DFT results

ionizing electron–InH₂(NiPr₂) collision in the gas phase that yields the InH₂ cation, a neutral NiPr₂ fragment and 2 free electrons by r2SCAN-D4//ωB97X-D3(BJ) (remark: not checked against measurements) -> thermochemical threshold energy at 0 K 9.21 eV
CH₃-covered Si-terminated CoSi₂(111), 1.12 nm² cell by RPBE//rev-vdW-DF2 (remark: not checked against measurements; the surface itself rearranges; at best metastable in rev-vdW-DF2; a forced packing, past saturation) -> mean adsorption energy per adsorbate (negative if bound) (13.5 per nm²) -0.49 eV